Simulation summary

crystal & case & method & remark & result \\
\hline
Si-rich a-SiN:H with 13 at.% H (Si$_{52}$N$_{56}$H$_{16}$ model) & reaction Si-H + H2 → Si-H + H2 of one molecule with one Si-H bond, at one 1.48 Å bond picked for a low product, with the attacked Si bonded to 2 H and 2 N, and the leaving H to 1 Si, with the molecule beside it, before it reacts & r²SCAN+rVV10 & the glass is a bond-switching model & Bader charge of the attacked Si 2.90 e; Bader charge of the leaving H -0.68 e; Bader charge of the molecule's attacking H -0.01 e; Bader charge of the transferred H 0.00 e \\
fluorine-doped silicate glass (SiOF) with 7 at% F (Si$_{36}$F$_8$O$_{68}$ supercell) & reaction Si-O + H2S → Si-SH + H-O of one molecule with one Si-O bond, at one 1.59 Å bond picked as typical, with the attacked Si bonded to 1 F and 3 O, and the leaving O to 2 Si at an angle of 153° to the bond, in the product & r²SCAN+rVV10 & the glass is a bond-switching model; the attacked bond doesn't fully break & Bader charge of the attacked Si 3.15 e; Bader charge of the leaving O -1.52 e; Bader charge of the molecule's S -0.63 e; Bader charge of the transferred H 0.69 e \\
Si$_{32}$C$_{16}$O$_{48}$H$_{32}$ model of organosilicate glass (SiCOH) in which one bridge in four is CH$_2$ & reaction Si-C + CH3OH → Si-OCH3 + H-C of one molecule with one Si-C bond, at one 1.85 Å bond picked as typical, with the attacked Si bonded to 2 O and 2 C, and the leaving C to 2 H and 2 Si at angles of 109°, 109° and 110° to the bond, in the product & r²SCAN+rVV10 & the glass is a bond-switching model & Bader charge of the attacked Si 3.12 e; Bader charge of the leaving C -0.82 e; Bader charge of the molecule's O -1.40 e; Bader charge of the transferred H 0.06 e \\
amorphous hydrogenated silicon with 10 at.% hydrogen content (simulated as H$_{12}$Si$_{108}$) & reaction Si-H + HBr → Si-Br + H2 of one molecule with one Si-H bond, at one 1.5 Å bond picked as typical, with the attacked Si bonded to H at 1.50, Si at 2.33, Si at 2.35 and Si at 2.48 Å, and the leaving H to 1 Si, before the molecule comes & r²SCAN+rVV10 & a learned potential made the glass & Bader charge of the attacked Si 0.65 e; Bader charge of the leaving H -0.62 e \\
amorphous SiO2 of low density & reaction Si-O + H2 → Si-H + H-O of one molecule with one Si-O bond, at one 1.61 Å bond picked as typical, with the attacked Si bonded to 4 O, and the leaving O to 2 Si at an angle of 146° to the bond, in the product & r²SCAN+rVV10 & the glass is a bond-switching model; the attacked bond doesn't fully break & Bader charge of the attacked Si 3.14 e; Bader charge of the leaving O -1.48 e; Bader charge of the molecule's attacking H -0.66 e; Bader charge of the transferred H 0.67 e \\
Y$_2$Si$_2$O$_7$ glass & reaction Si-O + NH3 → Si-NH2 + H-O of one molecule with one Si-O bond, at one 1.61 Å bond picked for a low transition state, with the attacked Si bonded to 4 O, and the leaving O to 1 Si and 2 Y at angles of 120° and 130° to the bond, in the product & r²SCAN+rVV10 & a learned potential made the glass; other bonds change too; the attacked bond doesn't fully break & Bader charge of the attacked Si 3.22 e; Bader charge of the leaving O -1.46 e; Bader charge of the molecule's N -1.63 e; Bader charge of the transferred H 0.63 e \\
La$_2$Si$_2$O$_7$ glass & reaction Si-O + CH3OH → Si-OCH3 + H-O of one molecule with one Si-O bond, at one 1.62 Å bond picked for a low transition state, with the attacked Si bonded to 4 O, and the leaving O to 1 Si and 2 La at angles of 85° and 125° to the bond, in the product & r²SCAN+rVV10 & a learned potential made the glass; other bonds change too & Bader charge of the attacked Si 3.21 e; Bader charge of the leaving O -1.29 e; Bader charge of the molecule's O -1.38 e; Bader charge of the transferred H 0.58 e \\